According to r²SCAN, monoclinic yttrium scandium aluminum oxide Y2ScAlO6 in P21/c, no. 14 has a high-frequency edge of the phonon DOS of 721 cm⁻¹, an ωLO,max at Γ of 721 cm⁻¹, a phonon band centre of 372 cm⁻¹, a ΘD from the first moment of the phonon DOS of 713 K, a max. phononic bandgap width of 15 cm⁻¹ and a zero-point vibrational energy of 69.1 meV/atom.

At the r²SCAN+rVV10 level, monoclinic barium strontium gallium arsenide Ba2SrGa2As4 in C2/m, no. 12 (remark: may be too low, without LO-TO splitting) shows a high-frequency edge of the phonon DOS of 259 cm⁻¹.

According to r²SCAN+rVV10, Ag2HgGeTe3S in Cm has a high-frequency edge of the phonon DOS of 375 cm⁻¹, an ωLO,max at Γ of 375 cm⁻¹, a phonon band centre of 119 cm⁻¹, a ΘD from the first moment of the phonon DOS of 228 K, a max. phononic bandgap width of 109 cm⁻¹ and a zero-point vibrational energy of 22.1 meV/atom.

At the r²SCAN level, orthorhombic praseodymium copper oxide Pr2Cu2O5 in Pbam, no. 55 shows a high-frequency edge of the phonon DOS of 692 cm⁻¹, an ωLO,max at Γ of 692 cm⁻¹, a phonon band centre of 287 cm⁻¹, a ΘD from the first moment of the phonon DOS of 551 K, a max. phononic bandgap width of 9 cm⁻¹ and a zero-point vibrational energy of 53.5 meV/atom.

According to r²SCAN, cubic copper manganese tantalum selenide Cu6MnTaSe8 in F-43m, no. 216 (remark: may be too low, without LO-TO splitting) has a high-frequency edge of the phonon DOS of 295 cm⁻¹.

At the r²SCAN+rVV10 level, orthorhombic ordered HgTe0.25S0.75 in Pmn21, no. 31 (remark: may be too low, without LO-TO splitting) shows a high-frequency edge of the phonon DOS of 276 cm⁻¹.

At the r²SCAN level, tetragonal YPd2B2C in I4/mmm, no. 139 shows a high-frequency edge of the phonon DOS of 1363 cm⁻¹, a phonon band centre of 334 cm⁻¹, a ΘD from the first moment of the phonon DOS of 642 K, a max. phononic bandgap width of 450 cm⁻¹, a zero-point vibrational energy of 62.2 meV/atom and a heat capacity per unit mass at constant volume and 298 K of 0.357 J/(g K).

According to r²SCAN+rVV10, rhombohedral potassium erbium telluride KErTe2 in R-3m, no. 166 has a high-frequency edge of the phonon DOS of 174 cm⁻¹, an ωLO,max at Γ of 174 cm⁻¹, a phonon band centre of 101 cm⁻¹, a ΘD from the first moment of the phonon DOS of 194 K, a max. phononic bandgap width of 0 cm⁻¹ and a zero-point vibrational energy of 18.8 meV/atom.

According to r²SCAN+rVV10, ottemannite Sn2S3 in Pnma has a high-frequency edge of the phonon DOS of 323 cm⁻¹, a phonon band centre of 186 cm⁻¹, a ΘD from the first moment of the phonon DOS of 357 K, a max. phononic bandgap width of 16 cm⁻¹, a zero-point vibrational energy of 34.6 meV/atom and a heat capacity per unit mass at constant volume and 298 K of 0.345 J/(g K).

According to r²SCAN, CuNb2O6 in Pbcn has a high-frequency edge of the phonon DOS of 908 cm⁻¹, an ωLO,max at Γ of 908 cm⁻¹, a phonon band centre of 373 cm⁻¹, a ΘD from the first moment of the phonon DOS of 715 K, a max. phononic bandgap width of 0 cm⁻¹ and a zero-point vibrational energy of 69.4 meV/atom.

At the r²SCAN+U level, monoclinic Cr2(PO4)I in P21/c, no. 14 shows a high-frequency edge of the phonon DOS of 1269 cm⁻¹, a phonon band centre of 404 cm⁻¹, a ΘD from the first moment of the phonon DOS of 776 K, a max. phononic bandgap width of 255 cm⁻¹, a zero-point vibrational energy of 75.2 meV/atom and a heat capacity per unit mass at constant volume and 298 K of 0.444 J/(g K).

At the r²SCAN level, monoclinic Er2CuB4O10 in P21/c, no. 14 shows a high-frequency edge of the phonon DOS of 1289 cm⁻¹, an ωLO,max at Γ of 1274 cm⁻¹, a phonon band centre of 550 cm⁻¹, a ΘD from the first moment of the phonon DOS of 1056 K, a max. phononic bandgap width of 0 cm⁻¹ and a zero-point vibrational energy of 102.4 meV/atom.

According to r²SCAN+rVV10, trigonal ordered MgTe0.2Se0.8 in P3m1, no. 156 has a high-frequency edge of the phonon DOS of 337 cm⁻¹, an ωLO,max at Γ of 337 cm⁻¹, a phonon band centre of 185 cm⁻¹, a ΘD from the first moment of the phonon DOS of 354 K, a max. phononic bandgap width of 69 cm⁻¹ and a zero-point vibrational energy of 34.3 meV/atom.

According to r²SCAN+rVV10, CaMg2SbAs in P3m1 has a high-frequency edge of the phonon DOS of 316 cm⁻¹, an ωLO,max at Γ of 286 cm⁻¹, a phonon band centre of 174 cm⁻¹, a ΘD from the first moment of the phonon DOS of 333 K, a max. phononic bandgap width of 0 cm⁻¹ and a zero-point vibrational energy of 32.3 meV/atom.

At the r²SCAN level, orthorhombic sodium oxide NaO3 in Imm2, no. 44 shows a high-frequency edge of the phonon DOS of 1101 cm⁻¹, a phonon band centre of 347 cm⁻¹, a ΘD from the first moment of the phonon DOS of 666 K, a max. phononic bandgap width of 373 cm⁻¹, a zero-point vibrational energy of 64.6 meV/atom and a heat capacity per unit mass at constant volume and 298 K of 1.09 J/(g K).

According to r²SCAN+rVV10, Cu2CdGeTe2Se2 in Fmm2 (remark: may be too low, without LO-TO splitting) has a high-frequency edge of the phonon DOS of 253 cm⁻¹.

At the r²SCAN+rVV10 level, tetragonal copper beryllium tin telluride Cu2BeSnTe4 in I-4, no. 82 shows a high-frequency edge of the phonon DOS of 445 cm⁻¹, an ωLO,max at Γ of 437 cm⁻¹, a phonon band centre of 158 cm⁻¹, a ΘD from the first moment of the phonon DOS of 304 K, a max. phononic bandgap width of 203 cm⁻¹ and a zero-point vibrational energy of 29.4 meV/atom.

At the r²SCAN level, Ca3TeO6 in P21/c shows a high-frequency edge of the phonon DOS of 746 cm⁻¹, an ωLO,max at Γ of 746 cm⁻¹, a phonon band centre of 349 cm⁻¹, a ΘD from the first moment of the phonon DOS of 670 K, a max. phononic bandgap width of 67 cm⁻¹ and a zero-point vibrational energy of 64.9 meV/atom.

According to r²SCAN, HgZnS2 in I-42d has a high-frequency edge of the phonon DOS of 330 cm⁻¹, an ωLO,max at Γ of 330 cm⁻¹, a phonon band centre of 179 cm⁻¹, a ΘD from the first moment of the phonon DOS of 343 K, a max. phononic bandgap width of 43 cm⁻¹ and a zero-point vibrational energy of 33.3 meV/atom.

According to r²SCAN, orthorhombic Mg2GaSbN4 in Pmn21, no. 31 has a high-frequency edge of the phonon DOS of 762 cm⁻¹, an ωLO,max at Γ of 762 cm⁻¹, a phonon band centre of 411 cm⁻¹, a ΘD from the first moment of the phonon DOS of 789 K, a max. phononic bandgap width of 66 cm⁻¹ and a zero-point vibrational energy of 76.5 meV/atom.

According to r²SCAN, BaLa2Sc2O7 in P42/mnm has a high-frequency edge of the phonon DOS of 706 cm⁻¹, a phonon band centre of 289 cm⁻¹, a ΘD from the first moment of the phonon DOS of 555 K, a max. phononic bandgap width of 76 cm⁻¹, a zero-point vibrational energy of 53.8 meV/atom and a heat capacity per unit mass at constant volume and 298 K of 0.403 J/(g K).

At the r²SCAN level, rhombohedral SrMg3(CO3)4 in R32, no. 155 shows a high-frequency edge of the phonon DOS of 1627 cm⁻¹, an ωLO,max at Γ of 1627 cm⁻¹, a phonon band centre of 576 cm⁻¹, a ΘD from the first moment of the phonon DOS of 1104 K, a max. phononic bandgap width of 266 cm⁻¹ and a zero-point vibrational energy of 107.1 meV/atom.

According to r²SCAN+rVV10, tetragonal manganese gallium aluminum selenide MnGaAlSe4 in I-4, no. 82 has a high-frequency edge of the phonon DOS of 383 cm⁻¹, an ωLO,max at Γ of 383 cm⁻¹, a phonon band centre of 178 cm⁻¹, a ΘD from the first moment of the phonon DOS of 342 K, a max. phononic bandgap width of 87 cm⁻¹ and a zero-point vibrational energy of 33.1 meV/atom.

According to r²SCAN, K3MoO3(PO4) in C2/m has a high-frequency edge of the phonon DOS of 1184 cm⁻¹, an ωLO,max at Γ of 1184 cm⁻¹, a phonon band centre of 377 cm⁻¹, a ΘD from the first moment of the phonon DOS of 723 K, a max. phononic bandgap width of 201 cm⁻¹ and a zero-point vibrational energy of 70.1 meV/atom.